Computed values

* Ba2Lu2O5 [P4/mmm], -1.5% biaxial strain in the (001) plane: hybrid DFT (HSE06) calculated band gap 3.43 eV
* BMg₃N₃ [P4/mmm], uniaxial strain ∥ [001]: +2.4%, transverse dimensions constant: DD-r2SCANH calculated band gap 2.15 eV